First-principles data

With r²SCAN+rVV10, we obtain for Pb₂SnGeSe₈ (P2/m) a mean density of states in a window of roughly ±0.4 eV centred on EF of 0.390 states/eV per atom and a frequency of the highest optical mode at Γ in the computed cell of 225.5 cm-1.
With rVV10, we obtain for Rh₃CoO₈ (R-3m) a mean density of states in a window of roughly ±0.4 eV centred on EF of 0.864 states/eV per atom, a spin polarization ratio near the Fermi energy of -14.38 % and a maximum spin magnetic moment on a single atom of 0.559 μB.
Calculations on Mg2NbPb (C2/m) with r²SCAN+SOC yield a mean density of states in a window of roughly ±0.4 eV centred on EF of 0.584 states/eV per atom.
Calculations on La2AlGa (C2) with r²SCAN yield a mean density of states in a window of roughly ±0.4 eV centred on EF of 0.935 states/eV per atom.
With rSCAN, we obtain for NbSi₅C₆ (P3m1) a mean density of states in a window of roughly ±0.4 eV centred on EF of 0.212 states/eV per atom.
Calculations on GaRh₂Si₂ (C2/m) with r²SCAN yield a mean density of states in a window of roughly ±0.4 eV centred on EF of 0.240 states/eV per atom and a frequency of the highest optical mode at Γ in the computed cell of 399.1 cm-1.
Calculations on Pt₃Ir₃Nb₂ (Fmmm) with r²SCAN yield a mean density of states in a window of roughly ±0.4 eV centred on EF of 0.549 states/eV per atom, a frequency of the highest optical mode at Γ in the computed cell of 194.2 cm-1 and an alloy formation enthalpy from the Pm-3m parent compounds NbIr₃ and NbPt₃ of -3.009 meV/atom.
With LDA, we obtain for Rh3AsP (I212121) a mean density of states in a window of roughly ±0.4 eV centred on EF of 0.566 states/eV per atom.